Task: estimate the r2SCAN meta-GGA result for Zn$_{2}$Ir$_{2}$RuMgY$_{3}$ in No. 38.
Answer: magnitude of the Ru spin magnetic moment with spin-orbit coupling 0.27 μ_B

Task: estimate the r²SCAN+U result for the barium copper mercury fluoride BaCuHgF$_{6}$ in No. 5.
Answer: magnitude of the Cu spin magnetic moment with spin-orbit coupling 0.79 μ_B and total spin moment M$_{spin}$ with spin–orbit coupling (SOC) 1.00 μB per formula unit

Task: estimate the r²SCAN+U result for the bismuth nickel uranium oxide BiNiUO$_{6}$ in No. 147.
Answer: magnitude of the Ni spin magnetic moment with spin-orbit coupling 1.65 μ_B

Task: estimate the r2SCAN meta-GGA result for the platinum vanadium oxide PtVO$_{4}$ in No. 109.
Answer: magnitude of the V spin magnetic moment with spin-orbit coupling 0.84 μ_B

Q: What does r2SCAN meta-GGA give for the lanthanum rhodium iridium antimonide LaRhIrSb$_{2}$ in No. 129?
A: The magnitude of the Rh spin magnetic moment with spin-orbit coupling is 0.38 μ_B.

Q: What does r2SCAN meta-GGA give for CrIr5 in P-62m?
A: The magnitude of the Cr spin magnetic moment with spin-orbit coupling is 2.20 μ_B.

Q: What does r2SCAN meta-GGA give for the barium tin ruthenium oxide BaSnRuO$_{6}$ in No. 163?
A: The magnitude of the Ru spin magnetic moment with spin-orbit coupling is 0.96 μ_B.

Q: What does r²SCAN+rVV10 give for the iron niobium telluride FeNbTe$_{2}$ in No. 14?
A: The magnitude of the Fe spin magnetic moment with spin-orbit coupling is 2.51 μ_B, the magnitude of the Nb spin magnetic moment with spin-orbit coupling is 0.38 μ_B and the total spin moment M$_{spin}$ with spin–orbit coupling (SOC) is 1.99 μB per formula unit.

Task: estimate the r2SCAN meta-GGA result for intermetallic Hf$_{4}$FeGa$_{3}$ in No. 25.
Answer: magnitude of the Fe spin magnetic moment with spin-orbit coupling 1.96 μ_B

Q: What does r²SCAN+rVV10 give for the cesium lithium neptunium sulfide Cs$_{2}$LiNp$_{3}$S$_{8}$ in No. 1?
A: The magnitude of the S spin magnetic moment with spin-orbit coupling is 0.10 μ_B and the total spin moment M$_{spin}$ with spin–orbit coupling (SOC) is 7.62 μB per formula unit.

Q: What does r²SCAN+rVV10 give for the sodium thallium copper chloride NaTlCuCl$_{6}$ in No. 5?
A: The magnitude of the Cu spin magnetic moment with spin-orbit coupling is 0.59 μ_B.

Task: estimate the r²SCAN+rVV10 result for the thallium uranium vanadium selenide Tl$_{3}$U$_{2}$VSe$_{6}$ in No. 12.
Answer: magnitude of the U spin magnetic moment with spin-orbit coupling 2.23 μ_B, magnitude of the V spin magnetic moment with spin-orbit coupling 2.48 μ_B and total spin moment M$_{spin}$ with spin–orbit coupling (SOC) 7.76 μB per formula unit

Q: What does r²SCAN+rVV10 give for the manganese titanium telluride MnTiTe$_{4}$ in No. 164?
A: The magnitude of the Mn spin magnetic moment with spin-orbit coupling is 3.54 μ_B and the total spin moment M$_{spin}$ with spin–orbit coupling (SOC) is 3.18 μB per formula unit.

Q: What does r2SCAN meta-GGA give for the strontium neptunium vanadium oxide Sr$_{2}$NpVO$_{6}$ in No. 14?
A: The magnitude of the Np spin magnetic moment with spin-orbit coupling is 1.82 μ_B, the magnitude of the V spin magnetic moment with spin-orbit coupling is 1.38 μ_B and the total spin moment M$_{spin}$ with spin–orbit coupling (SOC) is 3.88 μB per formula unit.

Task: estimate the r²SCAN+U result for Ti$_{3}$Fe$_{2}$P$_{6}$O$_{24}$Te in No. 1.
Answer: magnitude of the Fe spin magnetic moment with spin-orbit coupling 3.51 μ_B and total spin moment M$_{spin}$ with spin–orbit coupling (SOC) 6.00 μB per formula unit

Q: What does r²SCAN+U give for CuRaSi$_{2}$O$_{6}$ in No. 139?
A: The magnitude of the Cu spin magnetic moment with spin-orbit coupling is 0.70 μ_B.